According to r2SCAN with spin–orbit coupling, AgBS4O14 (space group P2_1/c) has a SOC-induced valence-band spin splitting of 0.00 meV, a valence-band spin-splitting coefficient α of 0.00 eV Å, a conduction-band spin splitting of 0.00 meV and a spin-splitting parameter α of the conduction band of 0.00 eV Å.
At the HSE06 level, RbSnVBr6 (space group P312) shows a calculated electronic band gap of 1.1 eV.
According to r²SCAN, Y8As3PS3 (space group R-3m) has an elastic stiffness constant C11 of 146 GPa, an elastic stiffness constant C12 of 40.2 GPa, an elastic stiffness constant C13 of 54.1 GPa, an elastic stiffness constant C33 of 135 GPa, an elastic stiffness constant C44 of 63.9 GPa and an elastic stiffness constant C14 of -16.8 GPa.
According to r²SCAN, La11Rh4In9 (space group Cmmm) has a ⟨q_Bader⟩(La) of 1.26 e, a ⟨q_Bader⟩(Rh) of -1.41 e and a ⟨q_Bader⟩(In) of -0.91 e.
According to r²SCAN, Tl3Sc3HfS8 (space group R-3m) has a volume of 24 Å³ per atom.
At the r²SCAN level, SrRh2Zn5 (space group Immm) shows a Sr-site V_zz of 6.98 ×10²¹ V/m², a quadrupole asymmetry parameter for strontium of 0.01, a Sr quadrupolar coupling magnitude of 51.5 MHz, a highest nuclear quadrupole resonance frequency of strontium of 8.58 MHz, a Rh-site V_zz of 1.66 ×10²¹ V/m² and a quadrupole asymmetry parameter for rhodium of 0.97.
According to r²SCAN, LaAuGa2 (space group Cmcm) has an interband part of Im ε(ω) at a photon energy of 0.5 eV of 37, an interband part of Im ε(ω) at a photon energy of 0.75 eV of 32, an interband part of Im ε(ω) at a photon energy of 1 eV of 25, an interband part of Im ε(ω) at a photon energy of 1.25 eV of 22, an interband part of Im ε(ω) at a photon energy of 1.5 eV of 18 and an interband part of Im ε(ω) at a photon energy of 2 eV of 18.
At the r²SCAN level, Ti8PdSi2Bi4 (space group I-42m) shows an electron occupation of the 3d subshell per titanium atom of 3.0, a band center ε_3d − E_F of occupied Ti states of -1.55 eV, an electron occupation of the 4d subshell per palladium atom of 9.4, a band center ε_4d − E_F of occupied Pd states of -3.10 eV, an electron occupation of the 3p subshell per silicon atom of 3.1 and a band center ε_3p − E_F of occupied Si states of -3.75 eV.
At the r²SCAN level, Ag4Zn8Ge (space group Pmm2) shows a plasma frequency of 6.51 eV, a v_F,rms of 9.67 ×10⁵ m/s, a resistivity–mean free path product (ρλ) of 12.0 ×10⁻¹⁶ Ω m², a smallest intraband plasma frequency of 5.27 eV, a maximum plasma energy ħω_p of 7.16 eV and a resistivity–mean free path product along the best axis of 10.3 ×10⁻¹⁶ Ω m².
At the r2SCAN+rVV10 shifted to the HSE06 gap level, C15H22AlNO (space group P-1) shows a RI at 589 nm (vibration direction 28° from a) of 1.56, a RI at 589 nm (vibration direction 21° from b) of 1.72 and a refractive index n for 589 nm light polarised almost normal to the a–b plane of 1.93.
At the r2SCAN+U level, iron aluminate (space group P1) shows a ΔE_f of -2.8 eV atom⁻¹. Experiment gives FeAl2O4 (cubic, Fd-3m) a formation enthalpy of -1975 kJ/mol, or -2.924 eV/atom.
According to r²SCAN, Ti2AuC (space group Cmcm) has a R(450 nm) of 46 %, a R(550 nm) of 50 %, a R(633 nm) of 54 % and a R(650 nm) of 53 %.
According to r²SCAN, YZr5Al3 (space group P63/mcm) has a R(450 nm) of 52 %, a R(550 nm) of 51 %, a R(633 nm) of 49 % and a R(650 nm) of 51 %.
According to r2SCAN+rVV10, CsTlHgTe2 (space group P2/c) has a ⟨q_Bader⟩(Cs) of 0.78 e, a ⟨q_Bader⟩(Tl) of 0.34 e, a ⟨q_Bader⟩(Hg) of 0.09 e and a ⟨q_Bader⟩(Te) of -0.61 e.
At the HSE06 level, C4H4N8O2 (space group P2_1/c) shows a calculated smallest direct gap of 3.44 eV and a calculated energy gap including spin-orbit interaction of 3.32 eV.
At the r²SCAN level, Zr5Fe4Cu (space group P4/mmm) shows a ΔE_f of -0.1 eV atom⁻¹.